We ran PBEsol on cubic TaMo₃C₄ in #221 and found that its atomic volume is 10 Å^3/atom. We ran HISS on hexagonal Mg₃La₃Au₂In in #189 and found that its DOS within ~0.2 eV of E_F is 0.625 states/eV per atom. When monoclinic CaO₄ in #10 is calculated with PBEsol, the bulk elastic modulus is 45 GPa. We ran optB88-vdW on the (101̄0) facet of hexagonal YPd₂Sb in #194 (11.7 Å film) and found that its E_vac − E_F is 3.5 eV. When monoclinic InAl₂GaP₃As in #6 is calculated with MS2, the directionally averaged hole effective mass (harmonic mean) is 0.331 m₀ and the enthalpy of mixing ΔH_mix from the Pm end members InGa₃P₃As and InAl₃P₃As is -5.510 meV/atom. When monoclinic Sn₂Ge₃Te₅ in #8 is calculated with r2SCAN (remark: doubtful: it includes the strain energy of another functional's geometry), the formation energy from the elements is -0.1 eV/atom. We ran HSE06 on tetragonal Ba₂TeH₂ in #139 and found that its bulk elastic modulus is 32 GPa. We ran PBEsol on orthorhombic ZrIrCo in #74 and found that its DOS within ~0.4 eV of E_F is 1.153 states/eV per atom. We ran PBEsol on Bi substituting for Sn in MgSnF6 in R-3 (1 in 4) and found that its substitutional energy is 2.9 eV. We ran HISS on the (010) facet of orthorhombic NbW₄Mo₂ in #42 (8.9 Å film) and found that its theoretical band gap E_g is 0.0 eV. We ran rVV10 on a sheet of trigonal AlPSiS in #156 (3 layers) (remark: doubtful: two programs disagree under rVV10) and found that its m_e* is 0.76 m₀. When a (101) film of Nb5Ga3 (about 11 Å thick, with Hf for the outermost Nb) is calculated with r2SCAN, the E_vac − E_F is 3.8 eV. When tetragonal La₂IrPd in #123 is calculated with PET-OMAD-S (machine-learned potential), the bulk elastic modulus is 86 GPa. When orthorhombic Cs₂MgPb in #63 is calculated with HSE06, the theoretical largest spacing between adjacent energy levels near the Fermi level is 0.352 eV and the theoretical HOMO-LUMO gap is 0.352 eV. When the (010) facet of orthorhombic InAl₂P₂Sb in #44 (12.4 Å film) is calculated with PBEsol, the CBM depth below vacuum is 4.4 eV. When the (100) surface of La5Ga2 in Ibam (7.9 Å film) is calculated with HSE12s, the DOS within ~0.2 eV of E_F is 1.291 states/eV per atom.